DFT results

harmonic transition-state theory on optB88-vdW//rev-vdW-DF2 run on reaction Ru(CH2CHCHCH2)(PhEt)* + O* → Ru(cyclo[C(CHCH3)CHCHCHCHCH])(CH2CHCHCH2)* + OH* on Ru(10-11), PhEt: ethylbenzene (remark: the same calculation in rev-vdW-DF2 missed its lab check on barriers; the barrier may be far too high, as the path may not begin at the reactant's lowest pose) finished: log10 of the forward rate constant in s⁻¹ at 200 °C, per site at unit coverages = -2.2, log10 of the forward rate constant in s⁻¹ at 300 °C, per site at unit coverages = 0.4, log10 of the forward rate constant in s⁻¹ at 400 °C, per site at unit coverages = 2.3
harmonic transition-state theory on RPBE//rev-vdW-DF2 run on elementary step NH₃* + O* ⟶ NH₂* + OH* on O-precovered Ir(111) at 7.8 O per nm², in-plane cell area 1.03 nm² finished: log10 of the forward rate constant in s⁻¹ at 200 °C, per site at unit coverages = 6.5, log10 of the forward rate constant in s⁻¹ at 300 °C, per site at unit coverages = 7.8, log10 of the forward rate constant in s⁻¹ at 400 °C, per site at unit coverages = 8.7, base-10 logarithm of the per-site reverse rate constant in s⁻¹ at 300 °C and unit coverages = 13.1
harmonic transition-state theory on optB88-vdW//rev-vdW-DF2 run on reaction AlH(N(CH3)2)2* → AlH(N(CH3)2)* + N(CH3)2* on Al/Ni-terminated NiAl(110) (remark: the same calculation in rev-vdW-DF2 missed its lab check on barriers) finished: lg(k_fwd/s⁻¹) at 200 °C = 1.6, lg(k_fwd/s⁻¹) at 300 °C = 3.8, lg(k_fwd/s⁻¹) at 400 °C = 5.3, base-10 logarithm of the per-site reverse rate constant in s⁻¹ at 300 °C and unit coverages = 8.6, log10 of the reactive sticking probability at 300 °C = 0.0
harmonic transition-state theory on r²SCAN+rVV10//rev-vdW-DF2 run on the reaction RhF6* + SiH3* → RhF5* + SiH3F* on Si-terminated MnP-type RhSi(011) (axes b < a < c) (remark: the same calculation in rev-vdW-DF2 missed its lab check on barriers; only an estimate, as no saddle converged) finished: log10 of the forward rate constant in s⁻¹ at 200 °C, per site at unit coverages = 5.2, log10 of the forward rate constant in s⁻¹ at 300 °C, per site at unit coverages = 6.5, log10 of the forward rate constant in s⁻¹ at 400 °C, per site at unit coverages = 7.4, base-10 logarithm of the per-site reverse rate constant in s⁻¹ at 300 °C and unit coverages = -11.0
harmonic transition-state theory on rev-vdW-DF2 run on reaction H2* → 2 H* on Al-terminated θ-CuAl2(001) precovered with 2.7 (Cp) per nm², in-plane cell area 1.83 nm² (remark: this method missed its lab check on clean surfaces' barriers) finished: lg(k_fwd/s⁻¹) at 200 °C = 0.3, lg(k_fwd/s⁻¹) at 300 °C = 2.1, lg(k_fwd/s⁻¹) at 400 °C = 3.3, base-10 logarithm of the per-site reverse rate constant in s⁻¹ at 300 °C and unit coverages = 4.4, log10(reaction probability per collision from the gas) at 300 °C, site blocking by the layer ignored = -10.2
harmonic transition-state theory on RPBE//rev-vdW-DF2 run on TiI₃* → TiI₂* + I* on the Si-terminated C54-TiSi₂(111) surface finished: lg(k_fwd/s⁻¹) at 200 °C = 10.2, lg(k_fwd/s⁻¹) at 300 °C = 10.5, lg(k_fwd/s⁻¹) at 400 °C = 10.8, base-10 logarithm of the per-site reverse rate constant in s⁻¹ at 300 °C and unit coverages = 9.3
harmonic transition-state theory on r²SCAN+rVV10//rev-vdW-DF2 run on AlHCl₂_ad → AlHCl_ad + Cl_ad on Al-terminated γ-TiAl (110) (remark: the same calculation in rev-vdW-DF2 missed its lab check on barriers; the slab's lower magnetic state isn't used) finished: lg(k_fwd/s⁻¹) at 200 °C = 8.3, lg(k_fwd/s⁻¹) at 300 °C = 9.1, lg(k_fwd/s⁻¹) at 400 °C = 9.7, base-10 logarithm of the per-site reverse rate constant in s⁻¹ at 300 °C and unit coverages = 11.6, log10 of the reactive sticking probability at 300 °C = 0.0
harmonic transition-state theory on rev-vdW-DF2 run on CHNH* → CNH* + H* on Al/Co-terminated CoAl(110) (remark: this method missed its lab check on barriers) finished: lg(k_fwd/s⁻¹) at 200 °C = 4.0, lg(k_fwd/s⁻¹) at 300 °C = 5.7, lg(k_fwd/s⁻¹) at 400 °C = 6.8, base-10 logarithm of the per-site reverse rate constant in s⁻¹ at 300 °C and unit coverages = 3.1
harmonic transition-state theory on rev-vdW-DF2 run on reaction Ni(tmeda)Cl2* + SiI3* → Ni(tmeda)Cl* + SiClI3* on Ni/Si-terminated NiSi(111), tmeda: tetramethylethylenediamine (remark: this method missed its lab check on barriers; the path may rise further; only an estimate, as no saddle converged) finished: log10 of the forward rate constant in s⁻¹ at 200 °C, per site at unit coverages = 5.2, log10 of the forward rate constant in s⁻¹ at 300 °C, per site at unit coverages = 6.4, log10 of the forward rate constant in s⁻¹ at 400 °C, per site at unit coverages = 7.2, base-10 logarithm of the per-site reverse rate constant in s⁻¹ at 300 °C and unit coverages = 4.8
harmonic transition-state theory on rev-vdW-DF2 run on C₂H₅* dissociation to C₂H₄* + H* over ε-TaN(101̄1) with N termination (remark: this method missed its lab check on barriers) finished: lg(k_fwd/s⁻¹) at 200 °C = 9.9, lg(k_fwd/s⁻¹) at 300 °C = 10.5, lg(k_fwd/s⁻¹) at 400 °C = 10.9, base-10 logarithm of the per-site reverse rate constant in s⁻¹ at 300 °C and unit coverages = 2.8
harmonic transition-state theory on rev-vdW-DF2 run on the reaction tmeda* → CH3N(CH3)CH2CHN(CH3)CH3* + H* on Si-terminated CoSi2(111), tmeda: tetramethylethylenediamine (remark: this method missed its lab check on barriers) finished: lg(k_fwd/s⁻¹) at 200 °C = 2.4, lg(k_fwd/s⁻¹) at 300 °C = 4.3, lg(k_fwd/s⁻¹) at 400 °C = 5.6, base-10 logarithm of the per-site reverse rate constant in s⁻¹ at 300 °C and unit coverages = 4.2, log10 of the reactive sticking probability at 300 °C = -1.4
harmonic transition-state theory on rev-vdW-DF2 run on the reaction RuCp2* → Ru(cyclo[CCHCHCHCH])(Cp)* + H* on Al-terminated RuAl(100) precovered with 5.0 C2H5 per nm², 1.61 nm² cell (remark: this method missed its lab check on clean surfaces' barriers; may be too fast, as any rise to the separated fragments isn't counted) finished: lg(k_fwd/s⁻¹) at 200 °C = -8.3, lg(k_fwd/s⁻¹) at 300 °C = -4.8, lg(k_fwd/s⁻¹) at 400 °C = -2.3, log10(reaction probability per collision from the gas) at 300 °C, site blocking by the layer ignored = -17.3
harmonic transition-state theory on optB88-vdW//rev-vdW-DF2 run on the reaction CH3CH(CH3)NC(CH3)O* + O* → CH3C(CH3)NC(CH3)O* + OH* on Cu(111) (remark: the same calculation in rev-vdW-DF2 missed its lab check on barriers) finished: log10 of the forward rate constant in s⁻¹ at 200 °C, per site at unit coverages = 4.2, log10 of the forward rate constant in s⁻¹ at 300 °C, per site at unit coverages = 5.7, log10 of the forward rate constant in s⁻¹ at 400 °C, per site at unit coverages = 6.8, base-10 logarithm of the per-site reverse rate constant in s⁻¹ at 300 °C and unit coverages = 8.6
harmonic transition-state theory on RPBE//rev-vdW-DF2 run on splitting of surface-bound BN into adsorbed boron and nitrogen atoms on Co/Si-terminated CoSi(100) (remark: the saddle has no imaginary mode on a rigid slab) finished: lg(k_fwd/s⁻¹) at 200 °C = -6.5, lg(k_fwd/s⁻¹) at 300 °C = -3.2, lg(k_fwd/s⁻¹) at 400 °C = -0.8, base-10 logarithm of the per-site reverse rate constant in s⁻¹ at 300 °C and unit coverages = 10.0
harmonic transition-state theory on rev-vdW-DF2 run on dissociation of adsorbed Mo(NH₂)Cl into adsorbed Mo(NH₂) and Cl on Mo/N-terminated β-Mo₂N(001) (remark: this method missed its lab check on barriers; the program warned about an electronic state) finished: lg(k_fwd/s⁻¹) at 200 °C = 5.2, lg(k_fwd/s⁻¹) at 300 °C = 6.6, lg(k_fwd/s⁻¹) at 400 °C = 7.5
harmonic transition-state theory on optB88-vdW//rev-vdW-DF2 run on surface reaction SiHCl* → SiH* + Cl* on the Si-terminated IrSi(011) surface (axes b < a < c) (remark: the same calculation in rev-vdW-DF2 missed its lab check on barriers; no saddle, as the path falls straight to the products) finished: lg(k_fwd/s⁻¹) at 200 °C = 8.7, lg(k_fwd/s⁻¹) at 300 °C = 9.4, lg(k_fwd/s⁻¹) at 400 °C = 9.9, base-10 logarithm of the per-site reverse rate constant in s⁻¹ at 300 °C and unit coverages = 9.5
harmonic transition-state theory on r²SCAN+rVV10//rev-vdW-DF2 run on surface reaction CH₂C_ads → CH₂_ads + C_ads at the Si-terminated (111) surface of NiSi₂ (remark: the same calculation in rev-vdW-DF2 missed its lab check on barriers; the surface itself rearranges; a much lower path may exist) finished: lg(k_fwd/s⁻¹) at 200 °C = -14.5, lg(k_fwd/s⁻¹) at 300 °C = -9.6, lg(k_fwd/s⁻¹) at 400 °C = -6.2, base-10 logarithm of the per-site reverse rate constant in s⁻¹ at 300 °C and unit coverages = 4.6
harmonic transition-state theory on rev-vdW-DF2 run on reaction Ta(N(CH3)2)2* + H* → Ta(N(CH3)2)* + HN(CH3)2* on Si-terminated TaSi2(10-12) (remark: this method missed its lab check on barriers) finished: log10 of the forward rate constant in s⁻¹ at 200 °C, per site at unit coverages = 0.8, log10 of the forward rate constant in s⁻¹ at 300 °C, per site at unit coverages = 3.1, log10 of the forward rate constant in s⁻¹ at 400 °C, per site at unit coverages = 4.8, base-10 logarithm of the per-site reverse rate constant in s⁻¹ at 300 °C and unit coverages = 6.7
harmonic transition-state theory on r²SCAN+rVV10//rev-vdW-DF2 run on reaction Mo(CH2CHCH2)Cp(CO)* → MoCp(CO)* + CH2CHCH2* on Mo(111) (remark: the same calculation in rev-vdW-DF2 missed its lab check on barriers; further bonds break past the saddle) finished: lg(k_fwd/s⁻¹) at 200 °C = 9.2, lg(k_fwd/s⁻¹) at 300 °C = 10.1, lg(k_fwd/s⁻¹) at 400 °C = 10.7, base-10 logarithm of the per-site reverse rate constant in s⁻¹ at 300 °C and unit coverages = 6.6
harmonic transition-state theory on optB88-vdW//rev-vdW-DF2 run on the reaction SiCH3* → CH3* + Si* on W(110) (remark: the same calculation in rev-vdW-DF2 missed its lab check on barriers) finished: lg(k_fwd/s⁻¹) at 200 °C = -0.3, lg(k_fwd/s⁻¹) at 300 °C = 1.9, lg(k_fwd/s⁻¹) at 400 °C = 3.4, base-10 logarithm of the per-site reverse rate constant in s⁻¹ at 300 °C and unit coverages = 3.4
harmonic transition-state theory on optB88-vdW//rev-vdW-DF2 run on Pt(CH₃)(CO)₂* → Pt(CH₃)(CO)* + CO* reaction on silicon-terminated PtSi(011) (axes b < a < c) (remark: the same calculation in rev-vdW-DF2 missed its lab check on barriers) finished: lg(k_fwd/s⁻¹) at 200 °C = 11.1, lg(k_fwd/s⁻¹) at 300 °C = 11.5, lg(k_fwd/s⁻¹) at 400 °C = 11.8
harmonic transition-state theory on RPBE//rev-vdW-DF2 run on surface reaction CCN_ads → CN_ads + C_ads at the Al-terminated (110) surface of Al₃Ti (remark: a much lower path may exist) finished: lg(k_fwd/s⁻¹) at 200 °C = -8.7, lg(k_fwd/s⁻¹) at 300 °C = -4.8, lg(k_fwd/s⁻¹) at 400 °C = -2.2, base-10 logarithm of the per-site reverse rate constant in s⁻¹ at 300 °C and unit coverages = 6.8
harmonic transition-state theory on RPBE//rev-vdW-DF2 run on dissociation of adsorbed AlH₂(CH₃) into AlH(CH₃)* and H* on Al-terminated Al₃Ta(110) finished: lg(k_fwd/s⁻¹) at 200 °C = 6.7, lg(k_fwd/s⁻¹) at 300 °C = 8.0, lg(k_fwd/s⁻¹) at 400 °C = 8.9, log10 of the reactive sticking probability at 300 °C = 0.0
harmonic transition-state theory on RPBE//rev-vdW-DF2 run on surface decomposition of SiF₃I* to SiF₃* + I* on the Si termination of tetragonal-phase WSi₂(112) (remark: the reactant is unbound in this method, so this means little) finished: lg(k_fwd/s⁻¹) at 200 °C = 8.0, lg(k_fwd/s⁻¹) at 300 °C = 8.7, lg(k_fwd/s⁻¹) at 400 °C = 9.3
harmonic transition-state theory on r²SCAN+rVV10//rev-vdW-DF2 run on the reaction SiCH3* → CH3* + Si* on Ru/Si-terminated CsCl-type RuSi(110) (remark: the same calculation in rev-vdW-DF2 missed its lab check on barriers) finished: lg(k_fwd/s⁻¹) at 200 °C = -5.4, lg(k_fwd/s⁻¹) at 300 °C = -2.4, lg(k_fwd/s⁻¹) at 400 °C = -0.2, base-10 logarithm of the per-site reverse rate constant in s⁻¹ at 300 °C and unit coverages = 7.9
harmonic transition-state theory on RPBE//rev-vdW-DF2 run on the reaction cyclo[C(CHCH2)CHCHCHCH]* → cyclo[C(CHCH)CHCHCHCH]* + H* on Rh(211) finished: lg(k_fwd/s⁻¹) at 200 °C = 4.0, lg(k_fwd/s⁻¹) at 300 °C = 5.5, lg(k_fwd/s⁻¹) at 400 °C = 6.6, base-10 logarithm of the per-site reverse rate constant in s⁻¹ at 300 °C and unit coverages = 9.3
harmonic transition-state theory on rev-vdW-DF2 run on decomposition of adsorbed Al(CH₃CH(CH₂)CH₃)3F to adsorbed Al(CH₃CH(CH₂)CH₃)3 and adsorbed F on IrAl(110) terminated by both Al and Ir (remark: this method missed its lab check on barriers; a bond is so stretched that an adsorbate may be little more than its pieces; the barrier may be far too high, as the path may not begin at the reactant's lowest pose) finished: lg(k_fwd/s⁻¹) at 200 °C = 1.5, lg(k_fwd/s⁻¹) at 300 °C = 3.4, lg(k_fwd/s⁻¹) at 400 °C = 4.8
harmonic transition-state theory on RPBE//rev-vdW-DF2 run on the reaction OH* → H* + O* on Si-terminated tetragonal MoSi2(112) precovered with 14.5 O per nm², 1.24 nm² cell (remark: the surface itself rearranges; the layer rearranges into a lower form than its reference; the layer has a lower arrangement that the search missed; counts from the reactant's rearranged layer; the top may be too high, as its layer is in a higher form than the reactant's; may include a further rebuilding of the surface) finished: lg(k_fwd/s⁻¹) at 200 °C = -1.1, lg(k_fwd/s⁻¹) at 300 °C = 1.3, lg(k_fwd/s⁻¹) at 400 °C = 2.9